DFT results

| formula | case | theory | remark | stable charge state in the p-type limit (EF at the top of the 4H-SiC valence band) [e] | stable charge state at the CBM of 4H-SiC [e] |
|---|---|---|---|---|---|
| one Si atom replacing C in the vicinity of the SiO2/4H-SiC(1-100) interface | 5.6 Å into the 4H-SiC from interface 2, at a site bonded to 4 Si | r²SCAN | one site in one model; shallow levels aren't counted | 1 | 0.00 |